DFT results

Crystal; Space group; System; Method; Result
chalcopyrite AlCuS2; -; temperature: 600, carriers: electrons, doping: 19; r2SCAN; "n-type power factor anisotropy at 600 K (AMSET, best-axis peak over worst-axis value at the same doping) 1.2; maximum n-type thermoelectric figure of merit at 600 K for an assumed κ_L 0.67; electron DP constant 2.4 eV; electronic relative permittivity ε_el provided to AMSET 6.0"
MgCdSi2P4; I-4; temperature: 600, carriers: electrons, doping: 19; r2SCAN; "n-type power factor anisotropy at 600 K (AMSET, best-axis peak over worst-axis value at the same doping) 1.7; maximum n-type thermoelectric figure of merit at 600 K for an assumed κ_L 0.48; electron DP constant 2.6 eV; electronic relative permittivity ε_el provided to AMSET 8.6; static relative permittivity supplied to AMSET 11.0; polar phonon effective energy ħω_eff 46 meV"